Computed values

According to r2SCAN, an In atom (bonded to 6 O; 3.70 Å from the defect) at an O vacancy holding one H (charge +1; as H on metal; the missing O was bonded to 4 In; nearest metals In at 2.3 Å, In at 2.4 Å, In at 2.5 Å, In at 2.6 Å and In at 3.5 Å) in In2O3 with an amorphous structure (remark: not checked against measurements; a learned potential made the glass; without the cell's charged background, about 0.2 eV higher per unit of positive charge; with the core hole its sign may differ) has an initial-state indium 1s core-electron binding energy minus its mean value in the film without defects of 0.18 eV and an In 1s binding energy shift without final-state effects, relative to the same atom in the absence of the defect of 0.07 eV.
According to r2SCAN, an In atom (bonded to 5 O; 3.10 Å from the defect) at an O vacancy holding two H (charge +2; as one H on metal and a hydroxyl; the missing O was bonded to 4 Zn; nearest metals Zn at 1.7 Å, Zn at 2.0 Å, Zn at 2.2 Å, Zn at 2.6 Å and In at 3.1 Å) in non-crystalline In-Zn oxide of metal composition In:Zn = 1:5 (remark: not checked against measurements; a learned potential made the glass; includes a lasting rearrangement of the glass; without the cell's charged background, about 0.2 eV higher per unit of positive charge; with the core hole its sign may differ) has an initial-state indium 1s core-electron binding energy minus its mean value in the film without defects of -0.04 eV and an In 1s binding energy shift without final-state effects, relative to the same atom in the absence of the defect of -0.34 eV.
At the r2SCAN level, an In atom (bonded to 5 O; 2.54 Å from the defect) at an O vacancy holding two H (charge +2; as one H on metal and a hydroxyl; the missing O was bonded to 2 Ga; nearest metals Ga at 1.8 Å, Ga at 2.0 Å, Ga at 2.7 Å, In at 3.3 Å and In at 3.5 Å) in non-crystalline In-Ga oxide of metal composition In:Ga = 1:2 (remark: not checked against measurements; a learned potential made the glass; without the cell's charged background, about 0.2 eV higher per unit of positive charge; with the core hole its sign may differ) shows an initial-state indium 1s core-electron binding energy minus its mean value in the film without defects of 0.54 eV and an In 1s binding energy shift without final-state effects, relative to the same atom in the absence of the defect of 0.01 eV.
At the r2SCAN level, an In atom (bonded to 5 O; 3.28 Å from the defect) at an O vacancy (charge 0; the missing O was bonded to 1 In and 2 Ga; nearest metals Ga at 1.4 Å, Ga at 1.5 Å, In at 3.3 Å, In at 3.4 Å and Ga at 3.5 Å) in amorphous phase of In-Ga-Zn-O with 1:2:1 cation stoichiometry (remark: not checked against measurements; a learned potential made the glass; includes a lasting rearrangement of the glass; with the core hole its sign may differ) shows an initial-state indium 1s core-electron binding energy minus its mean value in the film without defects of -0.23 eV and an In 1s binding energy shift without final-state effects, relative to the same atom in the absence of the defect of -0.03 eV.
According to r2SCAN, an In atom (bonded to 5 O; 3.79 Å from the defect) at interstitial H (charge +1; as a hydroxyl; nearest metals Ga at 2.3 Å, Ga at 2.4 Å, Ga at 2.7 Å, Ga at 3.0 Å and Ga at 3.0 Å) in amorphous phase of In-Ga-Zn-O with 1:4:1 cation stoichiometry (remark: not checked against measurements; a learned potential made the glass; without the cell's charged background, about 0.2 eV higher per unit of positive charge; with the core hole its sign may differ) has an initial-state indium 1s core-electron binding energy minus its mean value in the film without defects of -0.12 eV and an In 1s binding energy shift without final-state effects, relative to the same atom in the absence of the defect of 0.01 eV.
At the r2SCAN level, an In atom (bonded to 6 O; 2.34 Å from the defect) at interstitial H (charge -1; as a hydroxyl; nearest metals In at 2.3 Å, Ga at 2.5 Å, Ga at 2.6 Å, Ga at 2.7 Å and Zn at 3.0 Å) in amorphous phase of In-Ga-Zn-O with 2:3:1 cation stoichiometry (remark: not checked against measurements; a learned potential made the glass; metals trap two of the electrons, and in HSE06 such forms are almost never as stable as charge +1; includes a lasting rearrangement of the glass; without the cell's charged background, about 0.2 eV higher per unit of positive charge; with the core hole its sign may differ) shows an initial-state indium 1s core-electron binding energy minus its mean value in the film without defects of 0.11 eV and an In 1s binding energy shift without final-state effects, relative to the same atom in the absence of the defect of -0.04 eV.
At the r2SCAN level, an In atom (bonded to 5 O; to 6 O without the defect; 3.63 Å from the defect) at an O vacancy holding one H (charge +1; as H on metal; the missing O was bonded to 3 In; nearest metals In at 2.1 Å, In at 2.2 Å, In at 2.2 Å, In at 3.0 Å and In at 3.5 Å) in amorphous In-Ga-Zn oxide (In:Ga:Zn = 4:1:1) (remark: not checked against measurements; a learned potential made the glass; without the cell's charged background, about 0.2 eV higher per unit of positive charge; with the core hole its sign may differ) shows an initial-state indium 1s core-electron binding energy minus its mean value in the film without defects of 0.36 eV and an In 1s binding energy shift without final-state effects, relative to the same atom in the absence of the defect of 0.04 eV.
At the r2SCAN level, an In atom (bonded to 6 O; 3.04 Å from the defect) at interstitial H (charge -1; as a hydroxyl; nearest metals Zn at 2.5 Å, Zn at 2.7 Å, In at 2.8 Å, In at 2.8 Å and In at 3.0 Å) in non-crystalline In-Zn oxide of metal composition In:Zn = 1:1 (remark: not checked against measurements; a learned potential made the glass; it may ionize in a larger cell; metals trap two of the electrons, and in HSE06 such forms are almost never as stable as charge +1; without the cell's charged background, about 0.2 eV higher per unit of positive charge; with the core hole its sign may differ) shows an initial-state indium 1s core-electron binding energy minus its mean value in the film without defects of -0.22 eV and an In 1s binding energy shift without final-state effects, relative to the same atom in the absence of the defect of 0.01 eV.
According to r2SCAN, an In atom (bonded to 5 O; 3.80 Å from the defect) at an O vacancy holding one H (charge +1; as H on metal; the missing O was bonded to 1 In, 1 Ga and 2 Zn; nearest metals Ga at 1.9 Å, Zn at 2.3 Å, In at 2.5 Å, Zn at 2.6 Å and Ga at 3.2 Å) in amorphous In-Ga-Zn oxide (In:Ga:Zn = 3:2:1) (remark: not checked against measurements; a learned potential made the glass; includes a lasting rearrangement of the glass; without the cell's charged background, about 0.2 eV higher per unit of positive charge; with the core hole its sign may differ) has an initial-state indium 1s core-electron binding energy minus its mean value in the film without defects of 0.36 eV and an In 1s binding energy shift without final-state effects, relative to the same atom in the absence of the defect of 0.25 eV.
At the r2SCAN level, an In atom (bonded to 5 O; 3.23 Å from the defect) at two interstitial H from a split H2 (charge 0; as one H on metal and a hydroxyl; the metals nearest to either H are In at 1.8 Å, Zn at 2.3 Å, In at 2.6 Å, In at 2.8 Å and In at 3.2 Å) in amorphous In-Zn oxide (In:Zn = 5:1) (remark: not checked against measurements; a learned potential made the glass; with the core hole its sign may differ) shows an initial-state indium 1s core-electron binding energy minus its mean value in the film without defects of -0.04 eV and an In 1s binding energy shift without final-state effects, relative to the same atom in the absence of the defect of 0.02 eV.
According to r2SCAN, an In atom (bonded to 5 O; 2.90 Å from the defect) at an O vacancy (charge +2; the missing O was bonded to 1 In and 2 Ga; nearest metals Ga at 2.6 Å, In at 2.7 Å, In at 2.9 Å, Ga at 2.9 Å and Ga at 3.5 Å) in non-crystalline In-Ga oxide of metal composition In:Ga = 2:1 (remark: not checked against measurements; a learned potential made the glass; includes a lasting rearrangement of the glass; without the cell's charged background, about 0.2 eV higher per unit of positive charge; with the core hole its sign may differ) has an initial-state indium 1s core-electron binding energy minus its mean value in the film without defects of 0.28 eV and an In 1s binding energy shift without final-state effects, relative to the same atom in the absence of the defect of -0.16 eV.
At the r2SCAN level, an In atom (neighbours O at 2.12, 2.15, 2.18, 2.26 and 2.34 Å; H at 1.90 Å; nearest metal In at 3.22 Å; 1.9 Å from the defect) at two interstitial H from a split H2 (charge 0; as one H on metal and a hydroxyl; the metals nearest to either H are In at 1.9 Å, In at 2.4 Å, Ga at 2.4 Å, In at 2.5 Å and In at 2.9 Å) in non-crystalline In-Ga oxide of metal composition In:Ga = 3:1 (remark: not checked against measurements; a learned potential made the glass; with the core hole its sign may differ) shows an initial-state indium 1s core-electron binding energy minus its mean value in the film without defects of 0.08 eV and an In 1s binding energy shift without final-state effects, relative to the same atom in the absence of the defect of -0.08 eV.
According to r2SCAN, an In atom (bonded to 6 O; 2.66 Å from the defect) at interstitial H (charge +1; as a hydroxyl; nearest metals In at 2.5 Å, Ga at 2.6 Å, In at 2.7 Å, In at 2.7 Å and In at 2.7 Å) in amorphous phase of In-Ga-Zn-O with 3:1:1 cation stoichiometry (remark: not checked against measurements; a learned potential made the glass; without the cell's charged background, about 0.2 eV higher per unit of positive charge; with the core hole its sign may differ) has an initial-state indium 1s core-electron binding energy minus its mean value in the film without defects of -0.37 eV and an In 1s binding energy shift without final-state effects, relative to the same atom in the absence of the defect of 0.26 eV.
According to r2SCAN, an In atom (with a share of the trapped electrons; neighbours O at 2.12, 2.15, 2.17 and 2.33 Å; nearest metal In at 2.86 Å; 2.04 Å from the defect) at an O vacancy (charge 0; the missing O was bonded to 3 In and 1 Zn; nearest metals In at 1.8 Å, In at 2.0 Å, Zn at 2.5 Å, In at 2.7 Å and In at 3.5 Å) in amorphous In-Zn oxide (In:Zn = 1:3) (remark: not checked against measurements; a learned potential made the glass; it may ionize in a larger cell; with the core hole its sign may differ) has an initial-state indium 1s core-electron binding energy minus its mean value in the film without defects of 0.39 eV and an In 1s binding energy shift without final-state effects, relative to the same atom in the absence of the defect of 0.33 eV.
According to r2SCAN, an In atom (bonded to 4 O; 3.70 Å from the defect) at an O vacancy holding two H (charge 0; as two H on metals; the missing O was bonded to 4 In; nearest metals In at 1.7 Å, In at 2.4 Å, In at 2.4 Å, In at 2.8 Å and Zn at 3.7 Å) in non-crystalline In-Zn oxide of metal composition In:Zn = 2:1 (remark: not checked against measurements; a learned potential made the glass; includes a lasting rearrangement of the glass; with the core hole its sign may differ) has an initial-state indium 1s core-electron binding energy minus its mean value in the film without defects of 0.65 eV and an In 1s binding energy shift without final-state effects, relative to the same atom in the absence of the defect of 0.27 eV.
At the r2SCAN level, an In atom (bonded to 5 O; 3.66 Å from the defect) at interstitial H (charge -1; as a hydroxyl; nearest metals Ga at 2.3 Å, In at 2.6 Å, In at 2.7 Å, Ga at 2.7 Å and Ga at 2.7 Å) in non-crystalline In-Ga oxide of metal composition In:Ga = 1:1 (remark: not checked against measurements; a learned potential made the glass; metals trap two of the electrons, and in HSE06 such forms are almost never as stable as charge +1; includes a lasting rearrangement of the glass; without the cell's charged background, about 0.2 eV higher per unit of positive charge; with the core hole its sign may differ) shows an initial-state indium 1s core-electron binding energy minus its mean value in the film without defects of 0.21 eV and an In 1s binding energy shift without final-state effects, relative to the same atom in the absence of the defect of 0.21 eV.
At the r2SCAN level, an In atom (bonded to 6 O; 3.85 Å from the defect) at an O vacancy with one H 3.5 Å away (charge -1; as H on metal; the missing O was bonded to 1 In and 3 Zn; the metals nearest to the vacant site are In at 1.6 Å, In at 1.8 Å, Zn at 2.0 Å, Zn at 3.6 Å and In at 3.9 Å) in InGaZnO4 quenched into the amorphous state at 270 K ps⁻¹ (remark: not checked against measurements; a learned potential made the glass; metals trap two of the electrons, and in HSE06 such forms are almost never as stable as charge +1; includes a lasting rearrangement of the glass; without the cell's charged background, about 0.2 eV higher per unit of positive charge; with the core hole its sign may differ) shows an initial-state indium 1s core-electron binding energy minus its mean value in the film without defects of -0.19 eV and an In 1s binding energy shift without final-state effects, relative to the same atom in the absence of the defect of 0.04 eV.
According to r2SCAN, an In atom (bonded to 6 O; 2.74 Å from the defect) at interstitial H (charge +1; as a hydroxyl; nearest metals Zn at 2.2 Å, In at 2.5 Å, In at 2.7 Å, Zn at 2.8 Å and Zn at 2.9 Å) in non-crystalline In-Zn oxide of metal composition In:Zn = 1:2 (remark: not checked against measurements; a learned potential made the glass; without the cell's charged background, about 0.2 eV higher per unit of positive charge; with the core hole its sign may differ) has an initial-state indium 1s core-electron binding energy minus its mean value in the film without defects of -0.18 eV and an In 1s binding energy shift without final-state effects, relative to the same atom in the absence of the defect of 0.16 eV.
According to r2SCAN, an In atom (bonded to 6 O; 3.90 Å from the defect) at an O vacancy (charge +2; the missing O was bonded to 2 In and 1 Zn; nearest metals Zn at 2.2 Å, In at 2.3 Å, In at 2.4 Å, Zn at 2.7 Å and In at 3.0 Å) in amorphous In-Ga-Zn oxide (In:Ga:Zn = 3:1:2) (remark: not checked against measurements; a learned potential made the glass; includes a lasting rearrangement of the glass; without the cell's charged background, about 0.2 eV higher per unit of positive charge; with the core hole its sign may differ) has an initial-state indium 1s core-electron binding energy minus its mean value in the film without defects of -0.05 eV and an In 1s binding energy shift without final-state effects, relative to the same atom in the absence of the defect of 0.30 eV.
At the r2SCAN level, an In atom (bonded to 6 O; 2.29 Å from the defect) at an O vacancy (charge +2; the missing O was bonded to 1 In and 2 Ga; nearest metals Ga at 1.7 Å, Ga at 2.2 Å, In at 2.3 Å, Zn at 3.1 Å and In at 3.3 Å) in amorphous In-Ga-Zn oxide (In:Ga:Zn = 2:1:1) (remark: not checked against measurements; a learned potential made the glass; includes a lasting rearrangement of the glass; without the cell's charged background, about 0.2 eV higher per unit of positive charge; with the core hole its sign may differ) shows an initial-state indium 1s core-electron binding energy minus its mean value in the film without defects of 0.74 eV and an In 1s binding energy shift without final-state effects, relative to the same atom in the absence of the defect of 0.53 eV.
At the r2SCAN level, an In atom (bonded to 5 O; 3.21 Å from the defect) at an O vacancy holding one H (charge +1; as H on metal; the missing O was bonded to 2 In and 1 Ga; nearest metals In at 1.8 Å, In at 2.2 Å, Ga at 2.8 Å, In at 3.2 Å and In at 3.6 Å) in amorphous phase of In-Ga-Zn-O with 10:1:1 cation stoichiometry (remark: not checked against measurements; a learned potential made the glass; without the cell's charged background, about 0.2 eV higher per unit of positive charge; with the core hole its sign may differ) shows an initial-state indium 1s core-electron binding energy minus its mean value in the film without defects of 0.10 eV and an In 1s binding energy shift without final-state effects, relative to the same atom in the absence of the defect of 0.05 eV.
At the r2SCAN level, an In atom (neighbours O at 2.11, 2.16, 2.18, 2.18 and 2.37 Å; H at 1.83 Å; nearest metal Zn at 3.09 Å; 1.83 Å from the defect) at interstitial H (charge -1; as H on metal; nearest metals In at 1.8 Å, Ga at 2.2 Å, Zn at 2.6 Å, Zn at 2.7 Å and Ga at 2.9 Å) in amorphous phase of In-Ga-Zn-O with 5:1:6 cation stoichiometry (remark: not checked against measurements; a learned potential made the glass; usually not the lowest form at this charge; without the cell's charged background, about 0.2 eV higher per unit of positive charge; with the core hole its sign may differ) shows an initial-state indium 1s core-electron binding energy minus its mean value in the film without defects of -0.03 eV and an In 1s binding energy shift without final-state effects, relative to the same atom in the absence of the defect of -0.23 eV.
At the r2SCAN level, an In atom (bonded to 5 O; to 6 O without the defect; 3.85 Å from the defect) at an O vacancy (charge +2; the missing O was bonded to 1 Ga and 3 Zn; nearest metals Zn at 2.3 Å, Zn at 2.4 Å, Zn at 2.6 Å, Ga at 3.0 Å and Zn at 3.4 Å) in amorphous phase of In-Ga-Zn-O with 2:1:3 cation stoichiometry (remark: not checked against measurements; a learned potential made the glass; without the cell's charged background, about 0.2 eV higher per unit of positive charge; with the core hole its sign may differ) shows an initial-state indium 1s core-electron binding energy minus its mean value in the film without defects of -0.23 eV and an In 1s binding energy shift without final-state effects, relative to the same atom in the absence of the defect of 0.01 eV.